Computed values

At the MACE-MPA-0+D3(BJ) (machine-learned potential) level, InSb shows a longitudinal wave velocity of the polycrystalline aggregate of 3.454 km/s, a S-wave velocity of the polycrystalline material of 1.730 km/s and an elastic-constant Debye temperature TD of 177.1 K. In the lab, InSb (F-43m) shows a longitudinal speed of sound of 3.59 km/s (293 K), a transverse speed of sound of 1.91 km/s (293 K) and a Debye temperature of 200 K (zincblende, from elastic constants).
According to PET-MAD-S 1.6 (machine-learned potential), L12 YAl3 has a longitudinal wave velocity of the polycrystalline aggregate of 6.360 km/s, a S-wave velocity of the polycrystalline material of 4.018 km/s and an elastic-constant Debye temperature TD of 491.6 K.
According to PET-OMat-S (machine-learned potential), In3Al3P3Sb2As (Pmm2, orthorhombic) has a longitudinal wave velocity of the polycrystalline aggregate of 4.625 km/s, a S-wave velocity of the polycrystalline material of 2.571 km/s and an elastic-constant Debye temperature TD of 285.2 K.
At the PET-MAD-S 1.6 (machine-learned potential) level, vacancy-ordered double perovskite Cs2PtI6 shows a longitudinal wave velocity of the polycrystalline aggregate of 1.807 km/s, a S-wave velocity of the polycrystalline material of 1.065 km/s and an elastic-constant Debye temperature TD of 100.7 K.
According to DFT-PBE, B1 PbS has a longitudinal wave velocity of the polycrystalline aggregate of 3.549 km/s, a S-wave velocity of the polycrystalline material of 2.015 km/s and an elastic-constant Debye temperature TD of 221.8 K. In the lab, it shows a longitudinal speed of sound of 3.77 km/s (galena), a transverse speed of sound of 1.84 km/s (cubic, 298 K) and a Debye temperature of 227 K (200 K, calorimetric).
According to PBE+U, cubic SrHfO3 (Pm-3m, cubic) has a longitudinal wave velocity of the polycrystalline aggregate of 6.385 km/s, a S-wave velocity of the polycrystalline material of 3.714 km/s and an elastic-constant Debye temperature TD of 506.1 K. When SrHfO3 (orthorhombic perovskite, Pnma) is measured, the longitudinal speed of sound is 6118 m/s (ceramic, 298 K, 91% dense, ultrasonic pulse-echo), the transverse speed of sound is 3531 m/s (ceramic, 298 K, 91% dense, ultrasonic pulse-echo) and the Debye temperature is 490 K (ceramic, from elastic constants, 91% dense, ultrasonic pulse-echo).
According to MACE-MPA-0 (machine-learned potential), GeCSi10 (Cm, monoclinic) has a longitudinal wave velocity of the polycrystalline aggregate of 7.030 km/s, a S-wave velocity of the polycrystalline material of 4.082 km/s and an elastic-constant Debye temperature TD of 507.2 K.
At the MACE-MPA-0 (machine-learned potential) level, rock-salt NaF (Fm-3m) shows a longitudinal wave velocity of the polycrystalline aggregate of 5.381 km/s, a S-wave velocity of the polycrystalline material of 3.268 km/s and an elastic-constant Debye temperature TD of 453.5 K. When NaF (Fm-3m) is measured, the longitudinal speed of sound is 5.66 km/s (cubic, single crystal, 298 K), the transverse speed of sound is 3.323 km/s (NaCl structure, polycrystal, derived from elastic constants and density, VRH average) and the Debye temperature is 488 K (rocksalt, calorimetric, low-temperature limit).
According to PBE+D3(BJ), antiperovskite Sr3SnO (Pm-3m) (remark: doubtful) has a longitudinal wave velocity of the polycrystalline aggregate of 4.521 km/s, a S-wave velocity of the polycrystalline material of 2.818 km/s and an elastic-constant Debye temperature TD of 308.9 K.
According to DFT-PBE, AlSb (F-43m) has a longitudinal wave velocity of the polycrystalline aggregate of 4.646 km/s, a S-wave velocity of the polycrystalline material of 2.659 km/s and an elastic-constant Debye temperature TD of 282.2 K. Measurements on it find a longitudinal speed of sound of 4.91 km/s, a transverse speed of sound of 2.84 km/s and a Debye temperature of 292 K (zincblende, 300 K).
At the DFT-PBEsol level, GaAl4As5 (I-4, tetragonal) shows a longitudinal wave velocity of the polycrystalline aggregate of 5.596 km/s, a S-wave velocity of the polycrystalline material of 3.153 km/s and an elastic-constant Debye temperature TD of 367.3 K.
At the DFT (LDA) level, HgTe (F-43m) (remark: doubtful) shows a longitudinal wave velocity of the polycrystalline aggregate of 2.788 km/s, a S-wave velocity of the polycrystalline material of 1.221 km/s and an elastic-constant Debye temperature TD of 127.7 K. In experiments on it, the longitudinal speed of sound is 2.76 km/s (298 K) and the Debye temperature is 141 K (sphalerite).
According to rigid-ion Morse (force field), MgO has a longitudinal wave velocity of the polycrystalline aggregate of 9.292 km/s, a S-wave velocity of the polycrystalline material of 5.363 km/s and an elastic-constant Debye temperature TD of 836.1 K. As measured, it has a longitudinal speed of sound of 9.67 km/s (rock salt, 300 K, Hill average of single-crystal constants, ultrasonic pulse), a transverse speed of sound of 6.014 km/s (rock salt, 300 K, Hill average of single-crystal constants, ultrasonic pulse) and a Debye temperature of 946 K (calorimetric, low-temperature limit).
At the DFT-PBE level, antifluorite K2Se (Fm-3m) shows a longitudinal wave velocity of the polycrystalline aggregate of 3.487 km/s, a S-wave velocity of the polycrystalline material of 1.945 km/s and an elastic-constant Debye temperature TD of 190.4 K.
According to DFT-PBEsol, vacancy-ordered double perovskite Rb2SnCl6 (Fm-3m) has a longitudinal wave velocity of the polycrystalline aggregate of 2.599 km/s, a S-wave velocity of the polycrystalline material of 1.458 km/s and an elastic-constant Debye temperature TD of 157.8 K.
At the DFT-PBEsol level, Sn2GeSi5 (Amm2, orthorhombic) shows a longitudinal wave velocity of the polycrystalline aggregate of 5.770 km/s, a S-wave velocity of the polycrystalline material of 3.340 km/s and an elastic-constant Debye temperature TD of 385.0 K.